Computed values

Crystal & Symmetry & Case & Method & Remark & Result \\
\hline
YSc$_2$Pd$_4$Zn & R-3m & In at the Zn position (InZn), 1 in 4 & r2SCAN & - & near-Fermi-level density of states (DOS, window half-width ≈ 0.4 eV) 0.594 states/eV per atom \\
WSi$_5$C$_6$ & P2 & P at the C position (PC) (next to 3 Si and 1 W), 1 in 12 & r2SCAN+SOC & - & near-Fermi-level density of states (DOS, window half-width ≈ 0.4 eV) 0.300 states/eV per atom \\
Pt$_9$ZnSn$_2$ & P4/mmm & - & PBEsol & - & near-Fermi-level density of states (DOS, window half-width ≈ 0.4 eV) 0.535 states/eV per atom \\
ThRuSi$_3$ & I4mm & neutral missing Si atom (VSi) (5-fold site), 25-atom cell & PBEsol & - & near-Fermi-level density of states (DOS, window half-width ≈ 0.4 eV) 0.374 states/eV per atom \\
MgZr$_9$In$_2$ & P4/mmm & neutral N interstitial ($\mathrm{N_{i}}$), 24-atom cell & AM05 & - & near-Fermi-level density of states (DOS, window half-width ≈ 0.4 eV) 0.955 states/eV per atom \\
Pd$_3$Se$_4$ & R-3m & P at the Se position (PSe) (site 1 of 2), 1 in 16 & rVV10 & - & near-Fermi-level density of states (DOS, window half-width ≈ 0.4 eV) 0.484 states/eV per atom \\
Ca3EuBi2Sb4 & Cm & - & HSE06 & - & near-Fermi-level density of states (DOS, window half-width ≈ 0.4 eV) 0.344 states/eV per atom; spin polarisation near the Fermi level 4.88 %; maximum spin magnetic moment on a single atom 6.699 Bohr magnetons \\
Ta$_{10}$Ga$_6$N & P-31m & - & HSE06 & doubtful: the average over energy may be far from the value at the Fermi level itself, and can even change the other way & near-Fermi-level density of states (DOS, window half-width ≈ 0.4 eV) 0.303 states/eV per atom \\